Calculated properties

crystal; space group; system; theory; remark; result
stannite SnZnAg2S4; -; ε_biax = +1.5% in the (001) plane, all other strains zero; optB86b-vdW; doubtful: the gap is so narrow that the bands may be crossed or inverted; calculated E_gap 0.11 eV
Ca-Sc-Au-Pb compound CaScAu2Pb2; #164; -; r²SCAN; -; formation enthalpy -0.57 eV atom⁻¹
SnAg2BaS2Se2; #5; -; HSE06; -; calculated E_gap 1.03 eV
BaSrPt; I4mm; -; LDA; doubtful; mean Fermi speed 2.956 10⁵ m/s
ZrIrNiSi2 (zirconium iridium nickel silicide); #119; -; WC; -; DOS near EF (about ±0.2 eV) 0.551 states/eV per atom
MgHg2ZnTe4 (magnesium mercury zinc telluride); #115; -; LDA; -; mean atomic volume 31.4 A^3/atom
AlAgSiS4; #82; +1% equibiaxial strain in (001); r²SCAN; -; "frequency of the lowest Γ-point optical mode (negative values denote imaginary frequencies) 64.44 1/cm; ε∞ (isotropic average) 4.923; orientationally averaged refractive index in the long-wavelength limit 2.219; birefringence Δn (ne − no) -0.027"
BaNaSF; #129; [001] axis strained uniaxially by +3.6%; r2SCAN+D3(BJ); -; "ΔE vs. the undeformed cell 3.929 meV/atom; σ (uniaxial, tension positive) 1.644 GPa"
Al2CuNiZn2Ti2; #115; -; r²SCAN; -; ρ(300 K) 47.2 μΩ cm
Ba-Pt-Sn compound BaPtSn; #187; -; r²SCAN; -; formation enthalpy -0.84 eV atom⁻¹
MnNi3S4 (manganese nickel sulfide); #215; -0.75% equibiaxial strain in (110); HSE06; -; mean atomic volume 16.4 A^3/atom
ScYAlN3 (scandium yttrium aluminum nitride); #164; -; PET-OMAD-S (machine-learned potential); -; bulk modulus 194 GPa